{"formula": "Ba2PdPtGa6", "sg": "#166", "xc": "r²SCAN", "abs. cross section per particle volume (small sphere in water, 400–700 nm) [μm²/μm³]": 13, "abs. cross section per particle volume (small sphere in water, 700–1350 nm) [μm²/μm³]": 3.4}
{"formula": "CaIr2Zn3", "sg": "Cmcm", "xc": "r²SCAN", "abs. cross section per particle volume (small sphere in water, 400–700 nm) [μm²/μm³]": 25, "abs. cross section per particle volume (small sphere in water, 700–1350 nm) [μm²/μm³]": 7.1}
{"formula": "Na2CaZnBi2", "sg": "#26", "xc": "r2SCAN+rVV10", "abs. cross section per particle volume (small sphere in water, 400–700 nm) [μm²/μm³]": 8.5, "abs. cross section per particle volume (small sphere in water, 700–1350 nm) [μm²/μm³]": 1.5}
{"formula": "Ti3Cu2Ga4", "sg": "#12", "xc": "r²SCAN", "abs. cross section per particle volume (small sphere in water, 400–700 nm) [μm²/μm³]": 13, "abs. cross section per particle volume (small sphere in water, 700–1350 nm) [μm²/μm³]": 5.4}
{"formula": "thulium bismuthide", "sg": "#225", "xc": "r2SCAN+rVV10", "abs. cross section per particle volume (small sphere in water, 400–700 nm) [μm²/μm³]": 11, "abs. cross section per particle volume (small sphere in water, 700–1350 nm) [μm²/μm³]": 3.5}
{"formula": "BaCuBi3", "sg": "#31", "xc": "r2SCAN+rVV10", "abs. cross section per particle volume (small sphere in water, 400–700 nm) [μm²/μm³]": 19, "abs. cross section per particle volume (small sphere in water, 700–1350 nm) [μm²/μm³]": 5.0}
{"formula": "Sr3Pt2Ge2", "sg": "#71", "xc": "r²SCAN", "abs. cross section per particle volume (small sphere in water, 400–700 nm) [μm²/μm³]": 22, "abs. cross section per particle volume (small sphere in water, 700–1350 nm) [μm²/μm³]": 5.9}
{"formula": "Ti2ON", "sg": "#123", "xc": "r²SCAN", "abs. cross section per particle volume (small sphere in water, 400–700 nm) [μm²/μm³]": 47, "abs. cross section per particle volume (small sphere in water, 700–1350 nm) [μm²/μm³]": 1.4}
{"formula": "CaAuBi", "sg": "P63mc", "xc": "r2SCAN+rVV10", "abs. cross section per particle volume (small sphere in water, 400–700 nm) [μm²/μm³]": 9.3, "abs. cross section per particle volume (small sphere in water, 700–1350 nm) [μm²/μm³]": 2.8}
{"formula": "Ba3ScTi2O9", "sg": "#164", "xc": "r²SCAN", "abs. cross section per particle volume (small sphere in water, 400–700 nm) [μm²/μm³]": 0.67, "abs. cross section per particle volume (small sphere in water, 700–1350 nm) [μm²/μm³]": 1.2}
{"formula": "LaMg4Ni2", "sg": "#136", "xc": "r²SCAN", "abs. cross section per particle volume (small sphere in water, 400–700 nm) [μm²/μm³]": 17, "abs. cross section per particle volume (small sphere in water, 700–1350 nm) [μm²/μm³]": 4.2}
{"formula": "CaAu6Sn2", "sg": "P4/mmm", "xc": "r²SCAN", "abs. cross section per particle volume (small sphere in water, 400–700 nm) [μm²/μm³]": 17, "abs. cross section per particle volume (small sphere in water, 700–1350 nm) [μm²/μm³]": 5.3}